DFT results

## BaInGeF in P4/nmm
r2SCAN+rVV10 results
mean phonon frequency: 137 cm-1
Debye temperature of the mean phonon frequency: 263 K
widest phonon gap: 7 cm-1
zero point energy: 25.5 meV/atom
isochoric specific heat at 298 K: 0.278 J/(g K)

## Sr2GeSe2S2 in P2_1/m
r2SCAN+rVV10 results
mean phonon frequency (Sr): 101 cm-1
mean phonon frequency (Ge): 213 cm-1
mean phonon frequency (Se): 116 cm-1
mean phonon frequency (S): 239 cm-1

## GaCrSe3 in Cmc2_1
r2SCAN+rVV10 results
mean phonon frequency (Ga): 180 cm-1
mean phonon frequency (Cr): 219 cm-1
mean phonon frequency (Se): 157 cm-1

## Mn3CrO6 in R-3
r2SCAN+U results
mean phonon frequency (Mn): 256 cm-1
mean phonon frequency (Cr): 320 cm-1
mean phonon frequency (O): 441 cm-1

## PtGeSeS2 in C2/m
r2SCAN+rVV10 results
mean phonon frequency (Pt): 122 cm-1
mean phonon frequency (Ge): 204 cm-1
mean phonon frequency (Se): 184 cm-1
mean phonon frequency (S): 275 cm-1

## LaTiAsO2 in Cmcm
DFT-r2SCAN results
mean phonon frequency (La): 132 cm-1
mean phonon frequency (Ti): 223 cm-1
mean phonon frequency (As): 169 cm-1
mean phonon frequency (O): 376 cm-1

## ZrFeIrAl in F-43m
DFT-r2SCAN results
mean phonon frequency (Zr): 220 cm-1
mean phonon frequency (Fe): 213 cm-1
mean phonon frequency (Ir): 138 cm-1
mean phonon frequency (Al): 292 cm-1

## HgCdTe2 in R3m
r2SCAN+rVV10 results
mean phonon frequency: 92 cm-1
Debye temperature of the mean phonon frequency: 177 K
widest phonon gap: 0 cm-1
zero point energy: 17.2 meV/atom
isochoric specific heat at 298 K: 0.172 J/(g K)

## LaBiO2Te in I4mm
DFT-r2SCAN results
mean phonon frequency (La): 129 cm-1
mean phonon frequency (Bi): 86 cm-1
mean phonon frequency (O): 345 cm-1
mean phonon frequency (Te): 85 cm-1

## Gd3MnAlS7 in P6_3
DFT-r2SCAN results
mean phonon frequency (Gd): 98 cm-1
mean phonon frequency (Mn): 150 cm-1
mean phonon frequency (Al): 339 cm-1
mean phonon frequency (S): 238 cm-1

## CsCN5 in P2_1/c
DFT-r2SCAN results
mean phonon frequency (Cs): 56 cm-1
mean phonon frequency (C): 937 cm-1
mean phonon frequency (N): 687 cm-1

## epsilon-Ag2V4O11
DFT-r2SCAN results
mean phonon frequency (Ag): 82 cm-1
mean phonon frequency (V): 352 cm-1
mean phonon frequency (O): 428 cm-1

## C6H6N2O8U in Pc
r2SCAN+rVV10 results
mean phonon frequency (U): 135 cm-1
mean phonon frequency (C): 920 cm-1
mean phonon frequency (O): 453 cm-1
mean phonon frequency (N): 727 cm-1
mean phonon frequency (H): 1658 cm-1

## perovskite KUO3
r2SCAN+U results
mean phonon frequency (K): 120 cm-1
mean phonon frequency (U): 161 cm-1
mean phonon frequency (O): 314 cm-1

## Na4SnS4 in P-42_1c
DFT-r2SCAN results
mean phonon frequency (Na): 152 cm-1
mean phonon frequency (Sn): 148 cm-1
mean phonon frequency (S): 210 cm-1

## MnS2 in P-3m1
r2SCAN+rVV10 results
mean phonon frequency (Mn): 225 cm-1
mean phonon frequency (S): 262 cm-1